Calculated properties

YSiGeNbS8 (space group I-4m2) was studied in MACE-MPA-0 (machine-learned potential), where its mean atomic volume equals 22.5 Å³/atom.
Within DFT-LDA, Hf2ZrTiN4 (space group Cm) is found to have a mean atomic volume of 10.8 Å³/atom.
Sc2VCo2Si3 (space group Cmcm) was studied in GGA-PBE, where its magnetic moment per atom equals 0.26 μB/atom.
CaHg5 (space group P6/mmm) was studied in RPBE, where its lowest optical phonon frequency at Γ (imaginary shown as negative) equals -32.13 cm⁻¹.
KAgH2O2 (space group Pm) was studied in GGA-PBE, where its computed band gap E_g equals 1.21 eV.
SbAlPAs (space group P3m1) was studied in GGA-PBE (remark: without LO-TO splitting), where its ω_max(Γ) equals 470 cm⁻¹.
Within r²SCAN, Ge2SSe3 (space group C2) (+2.4% biaxial strain in the (001) plane) is found to have a cell parameter a of 8.519 Å, a lattice parameter b of 9.635 Å, a c lattice constant of 8.135 Å, a D_calc of 4.122 g/cm3, a mean NN distance of 2.319 Å and a distance from selenium to the closest atom in its first coordination shell of 2.370 Å.
palladium disulfide (PdS2) (space group Pa-3) (on the lattice of PdSe2) was studied in r²SCAN, where its DOS within ~0.4 eV of E_F equals 0.608 states/eV per atom, its elastic stiffness coefficient c11 equals -14.43 GPa, its elastic stiffness coefficient c12 equals 64.99 GPa and its elastic stiffness coefficient c44 equals 28.51 GPa.
TiNiAl (space group Amm2) (+2% uniaxial strain along [010]) was studied in PET-OMat-S (machine-learned potential), where its mean atomic volume equals 14.2 Å³/atom.
half-Heusler TiPdSn (space group F-43m) was studied in GW (G₀W₀@PBE), where its computed band gap E_g equals 0.59 eV.
Hf2ZrNb2N5 (space group R-3m) was studied in MACE-MPA-0 (machine-learned potential) (remark: without LO-TO splitting), where its ω_max(Γ) equals 495 cm⁻¹.
YScV2Si4S4 (space group I4mm) (+2.4% biaxial strain in the (001) plane, other dimensions held) was studied in r²SCAN, where its computed band gap E_g equals 0.00 eV.
FeAlO3 (space group R32) was studied in GGA-PBEsol, where its m_h* (harmonic average over directions) equals 2.553 m_e, its Hill shear modulus equals 103.8 GPa, its isotropic Young's modulus in the Voigt–Reuss–Hill (VRH) scheme equals 267.6 GPa, its largest on-site spin moment equals 3.381 Bohr magnetons and its Poisson's ratio from the Hill-averaged bulk and shear moduli equals 0.289.
Within rev-vdW-DF2, SnGeSe2 (space group Cm) is found to have a mean atomic volume of 25.4 Å³/atom.
Within MACE-MPA-0 (machine-learned potential), V3O4 (space group Fd-3m) (+1.2% biaxial strain in the (001) plane) is found to have an energy relative to the unstrained structure of 1.592 meV/atom and an average in-plane normal stress (+ tensile, − compressive) of 1.820 GPa.
cubic BaSnO3 (space group Pm-3m) (-1% uniaxial strain along [001]) was studied in rigid-ion Morse (force field), where its energy relative to the unstrained structure equals 0.975 meV/atom and its axial stress under uniaxial loading (tensile positive) equals -2.253 GPa.